{"compound": "Zr2MgYSrN5(10-17)", "space_group": "R3m, No. 160", "method": "r2SCAN", "remark": "may be polar", "γ_surf [J/m²]": 1.35}
{"compound": "Hf2O6C", "space_group": "P321, No. 150", "method": "r2SCAN", "K_0 [GPa]": 96}
{"compound": "CuB2O4", "space_group": "P42/mnm", "method": "r2SCAN+U", "net spin moment [μ_B/atom]": 0.00}
{"compound": "Nb5Se4", "space_group": "I4/m", "method": "r2SCAN+rVV10", "atomic volume [Å³ per atom]": 18.7}
{"compound": "AgGeSb2", "space_group": "Pm, No. 6", "method": "r2SCAN+rVV10", "E_form [eV atom⁻¹]": 0.06}
{"compound": "As2Se3(100)", "space_group": "C2/m, No. 12", "method": "r2SCAN+D4", "E_vac − E_VBM [eV]": 5.26}
{"compound": "LiGeBO3", "space_group": "Cc, No. 9", "method": "r2SCAN", "E_form [eV atom⁻¹]": -2.06}
{"compound": "VLaF7", "space_group": "P2_1/c, No. 14", "method": "r2SCAN+U+rVV10", "volumetric mass density [g/cm3]": 4.61, "ΔE vs. competing phases [meV/atom]": 13}
{"compound": "layered perovskite Cs3Sb2Br9(01-11)", "method": "r2SCAN", "γ_surf [J/m²]": 0.10}
{"compound": "Rh3Si", "space_group": "I-4, No. 82", "method": "r2SCAN", "volumetric mass density [g/cm3]": 10.39, "cohesive energy [eV atom⁻¹]": 5.73, "Fermi-level density of states [per eV per atom]": 0.885}
{"compound": "V2BaO2F8", "space_group": "P622, No. 177", "method": "HSE06", "E_form [eV atom⁻¹]": -3.15}
{"compound": "Rh3V2O10", "space_group": "P-421m", "method": "r2SCAN+rVV10", "atomic volume [Å³ per atom]": 10.1}